Computed values

1. CuSr2O2Br2 [I4/mmm]: r2SCAN+rVV10 bulk over shear modulus 1.39, longitudinal sound speed 4.08 km/s, transverse sound speed 2.47 km/s, mean sound speed 2.73 km/s, Debye temperature 303 K, minimum lattice thermal conductivity 0.70 W/(m K)
2. CaY3Ag4 [P4/mmm]: r2SCAN (remark: metallic, and in good metals electrons carry most of the heat) bulk over shear modulus 2.32, longitudinal sound speed 3.89 km/s, transverse sound speed 2.03 km/s, mean sound speed 2.28 km/s, Debye temperature 234 K, minimum lattice thermal conductivity 0.53 W/(m K)
3. C14H12S6 [C2/c]: r2SCAN+rVV10 bulk over shear modulus 2.04, longitudinal sound speed 3.58 km/s, transverse sound speed 1.95 km/s, mean sound speed 2.17 km/s, Debye temperature 284 K, minimum lattice thermal conductivity 0.80 W/(m K)
4. 1T-TiS2 [P-3m1]: r2SCAN+rVV10 bulk over shear modulus 1.37, longitudinal sound speed 5.10 km/s, transverse sound speed 3.10 km/s, mean sound speed 3.42 km/s, Debye temperature 380 K, minimum lattice thermal conductivity 0.87 W/(m K); vs experimental value: Debye temperature = 234 K (calorimetric, from T^3 term below 7 K, low-temperature heat capacity)
5. Au4PdY5 [P4/mmm]: r2SCAN (remark: metallic, and in good metals electrons carry most of the heat) bulk over shear modulus 2.87, longitudinal sound speed 3.78 km/s, transverse sound speed 1.84 km/s, mean sound speed 2.07 km/s, Debye temperature 218 K, minimum lattice thermal conductivity 0.52 W/(m K)
6. LaMg2TaN4 [Pmn21]: r2SCAN bulk over shear modulus 2.63, longitudinal sound speed 5.45 km/s, transverse sound speed 2.74 km/s, mean sound speed 3.07 km/s, Debye temperature 370 K, minimum lattice thermal conductivity 1.0 W/(m K)
7. Al2AuPd9 [P4/mmm]: r2SCAN (remark: metallic, and in good metals electrons carry most of the heat) bulk over shear modulus 4.06, longitudinal sound speed 4.61 km/s, transverse sound speed 1.99 km/s, mean sound speed 2.24 km/s, Debye temperature 272 K, minimum lattice thermal conductivity 0.79 W/(m K)
8. GaNiZr [P-62m]: r2SCAN (remark: metallic, and in good metals electrons carry most of the heat) bulk over shear modulus 1.83, longitudinal sound speed 5.83 km/s, transverse sound speed 3.27 km/s, mean sound speed 3.64 km/s, Debye temperature 435 K, minimum lattice thermal conductivity 1.1 W/(m K)
9. Zn2P2O7 [P-1]: r2SCAN bulk over shear modulus 1.98, longitudinal sound speed 6.08 km/s, transverse sound speed 3.34 km/s, mean sound speed 3.72 km/s, Debye temperature 498 K, minimum lattice thermal conductivity 1.4 W/(m K)
10. Pd2TiMg [P4/mmm]: r2SCAN (remark: metallic, and in good metals electrons carry most of the heat) bulk over shear modulus 3.71, longitudinal sound speed 4.44 km/s, transverse sound speed 1.97 km/s, mean sound speed 2.23 km/s, Debye temperature 263 K, minimum lattice thermal conductivity 0.73 W/(m K)
11. AlIrCa [Pbcm]: r2SCAN (remark: metallic, and in good metals electrons carry most of the heat) bulk over shear modulus 2.38, longitudinal sound speed 4.31 km/s, transverse sound speed 2.24 km/s, mean sound speed 2.50 km/s, Debye temperature 274 K, minimum lattice thermal conductivity 0.66 W/(m K)
12. BaGaON [Pca21]: r2SCAN bulk over shear modulus 2.14, longitudinal sound speed 5.02 km/s, transverse sound speed 2.69 km/s, mean sound speed 3.01 km/s, Debye temperature 354 K, minimum lattice thermal conductivity 0.91 W/(m K)